First-principles data

[r²SCAN] Ni₇Sc₃B₂ (space group P6₃/mmc, No. 194): bulk elastic modulus = 172 GPa
[r2SCAN+rVV10] AgCs₂Br₃ (space group Pnma, No. 62), neutral vacancy on the Br sublattice, Br-rich regime: formation energy = 3.42 eV
[r²SCAN] Ti₁₆N₂₁ (space group C2/m, No. 12): net magnetization = 0.00 μ_B/atom
[r2SCAN+rVV10] Hf₂Ba₃K₂O₅ClF₅ (space group P4mm, No. 99): calculated density = 5.68 g/cm³, formation energy with respect to competing phases = 33 meV atom⁻¹, cohesive energy Ec = 5.96 eV per atom
[r²SCAN] V₆O₇ (space group R3̄, No. 148): net magnetization = 0.00 μ_B/atom
[r²SCAN] Nb₂Zr₇N₉ (space group Fm3̄m, No. 225): atomic volume = 11.8 A^3/atom
[HSE] Mg₂Na₂KF₇ (space group I4/mmm, No. 139): calculated energy gap = 8.59 eV
[LDA] Si₅O₂₅As₆ (space group R3̄, No. 148), neutral vacancy on the O sublattice: vacancy-induced change in total magnetic moment = 0.00 Bohr magnetons
[r2SCAN, without spin-orbit coupling, over all directions] BeLi₂GeS₄ (space group I4̄, No. 82): electron band mass = 0.95 m₀
[r²SCAN] ZnBaS₂ (space group P3₁21, No. 152): shear modulus = 16 GPa, E-modulus = 43 GPa
[r²SCAN] AlCe₄Si₃O₁₆ (space group P4̄m2, No. 115): calculated density = 4.99 g/cm³, formation energy with respect to competing phases = 102 meV atom⁻¹, cohesive energy Ec = 6.53 eV per atom, total density of states (TDOS) at EF = 0.30 per eV per atom
[revTPSS] MnP-type NiSi (space group Pnma): calculated density = 6.17 g/cm³, total density of states (TDOS) at EF = 0.24 per eV per atom [experiment: density 5.86 g/cm³ (B31 (MnP type))]
[r²SCAN] LaMg10Ag2 (space group Fmmm): atomic volume = 22.6 A^3/atom
[HSE] In₂C₃N₆ (space group Im3̄, No. 204): calculated energy gap = 3.81 eV
[r²SCAN] Ga₂Pt₃Si₄(031) (space group Imm2, No. 44): surface energy = 1.04 J m-2
[r²SCAN] Pt₂SrAs₂(101) (space group I4/mmm, No. 139): work function φ = 4.57 eV
[r²SCAN] Sn₃Ti₄CaO₁₂ (space group P4mm, No. 99): net magnetization = 0.00 μ_B/atom
[r²SCAN] W₂IrAlY₂O₁₂ (space group P2₁, No. 4): calculated density = 7.73 g/cm³, formation energy with respect to competing phases = 33 meV atom⁻¹, cohesive energy Ec = 6.56 eV per atom
[r2SCAN+rVV10] In₄ZnCdSe₄S₄(201) (space group P4̄, No. 81): surface energy = 0.65 J m-2
[r2SCAN, harmonic] RuMgSr₂Si₂ (space group P4/nmm, No. 129): r2SCAN frequency of the lowest optical mode at Γ (negative values denote imaginary frequencies) = 49 1/cm, r2SCAN maximum zone-center phonon frequency without the nonanalytic correction = 333 1/cm, r2SCAN frequency of the softest cell-doubling mode (imaginary shown as negative) = 27 1/cm, max. imag. phonon freq. (r2SCAN, listed as negative, 0 if none) = 0 1/cm, highest r2SCAN phonon frequency = 372 1/cm, centre of gravity of the r²SCAN vibrational density of states = 191 1/cm
[r2SCANh] WNb₇IrTi₇La₈O₄₈ (space group P1, No. 1): enthalpy of formation = -3.28 eV per atom
[r²SCAN] BaSi₄O₉ (space group P321, No. 150): shear modulus = 74.5 GPa, E-modulus = 186 GPa
[r²SCAN] VZn₄Mg₁₁Se₁₆ (space group I4/mmm, No. 139): bulk elastic modulus = 71 GPa
[r²SCAN] Bi₆Ca₄O₁₃(010) (space group Amm2, No. 38): surface energy = 0.34 J m-2
[r²SCAN] Sc₄Bi₂N₃ (space group P3̄m1, No. 164): calculated energy gap = 0.00 eV
[r2SCAN+rVV10] WPbTe₃ (space group P1̄, No. 2): atomic volume = 29.5 A^3/atom
[DD-RSH-CAM with spin-orbit coupling] Ga2Al4O9 (space group P-3c1): calculated energy gap = 8.40 eV
[r²SCAN] LaAlN2 (space group Pnma): shear modulus = 53 GPa, E-modulus = 139 GPa
[r²SCAN] Ta₁₂C₇ (space group P31m, No. 157): bulk elastic modulus = 271 GPa
[HSE] AgYSrS₃ (space group C2/m, No. 12): calculated lowest direct bandgap = 1.82 eV, calculated E_gap with SO coupling = 1.78 eV
[r²SCAN] Mn₅Ge₄O₁₈ (space group P4̄2₁m, No. 113): atomic volume = 9.2 A^3/atom
[r²SCAN] AgMg₆AlSn₈B₁₆O₄₈ (space group R3̄, No. 148): optical dielectric constant calculated with r2SCAN = 3.28